| compound | symmetry | case | measured | method | remark | result |
|---|---|---|---|---|---|---|
| AgCu3 | #139 | - | - | r²SCAN+SOC | - | mean density of states in a window of roughly ±0.2 eV centred on EF 0.280 states/eV per atom; mean magnitude of the group velocity on the Fermi surface 11.33 10⁵ m/s |
| AlCu3Ti2 | #65 | - | - | HSE06 hybrid DFT | doubtful | formation energy from the elements -0.15 eV per atom |
| SOBr2 | #11 | - | - | MACE-MPA-0+D3(BJ) (machine-learned potential) | - | lowest zone-center optical phonon frequency (negative if imaginary) 23.97 cm^-1 |
| ordered In0.5Ga0.5P | #156 | - | In0.5Ga0.5P (alloy, F-43m): band gap = 1.85 eV (direct) | AM05 | - | computed Eg^dir 0.638 eV |
| InAg2H5 | #63 | - | - | DFT (PBEsol) | - | computed energy gap 0.00 eV |
| Al2Mg3Co6Si | #71 | - | - | PET-OMat-S (machine-learned potential) | - | atomic volume 12.2 Å³ per atom |
| CrTi6Sb2 | #38 | at a pressure of 9 GPa | - | r2SCAN meta-GGA | - | computed energy gap 0.00 eV |
| CoPd2Ni | #139 | - | - | PET-OMat-S (machine-learned potential) | - | second-order elastic constant C44 108.6 GPa; polycrystalline Poisson's ratio ν (Hill average) 0.290; polycrystalline P-wave velocity 5.021 km s⁻¹; polycrystalline shear wave velocity 2.728 km s⁻¹; elastic-constant Debye temperature TD 383.4 K |
| NiFe3 | #10 | uniaxially strained by -1% along [100] | - | DFT (PBEsol) | - | net magnetic moment μ 2.02 μB/atom |
| Cr | Im-3m | -0.5% biaxial strain in the (001) plane | unstrained Cr (bcc, Im-3m): density = 7.19 g/cm³ (293 K) | r2SCAN meta-GGA | - | ρ_calc 7.754 g cm⁻³; ⟨dNN⟩ 2.437 angstrom; minimum first-shell distance around Cr 2.437 angstrom; longest Cr–X distance (X = first-shell neighbor) 2.437 angstrom; relative change in the (001) interplanar spacing 0.297 % |
| Ne | Im-3m | - | - | rVV10 | doubtful: two programs disagree under rVV10 | mh* (harmonic average over directions) 5.479 m_e |
| inverse Heusler CoFe2Si | - | biaxial ε∥ = +2%, (001) plane | - | PBEsol+DMFT | - | largest long-lived d-shell local moment in the paramagnetic state 2.396 μB; largest instantaneous d-shell magnetic moment 2.644 μB |